Calculated properties

Within r2SCAN+rVV10//rev-vdW-DF2, SiH4(ads) on Rh(111) at a preadsorbed hfac coverage of 1.3 nm⁻² (1.57 nm² cell, hfac: hexafluoroacetylacetonate) (remark: the same calculation in rev-vdW-DF2 missed its lab check on clean surfaces; an adsorbed state may be short-lived; only a state on top of the layer, and a chemisorbed one may have been missed; it may split as it lands; the slab's lower magnetic state isn't used) is found to have an adsorption energy (negative values indicate binding) of -0.17 eV.

Ru(PhEt)(chd) adsorbed on Ru(10-15) precovered with 11.8 H per nm² (1.69 nm² cell, PhEt: ethylbenzene, chd: 1,3-cyclohexadiene) was studied in rev-vdW-DF2 (remark: this method missed its lab check on clean surfaces; an adsorbate's ring lies on the surface, and has nearly left its metal), where its adsorption energy (negative values indicate binding) equals -3.82 eV.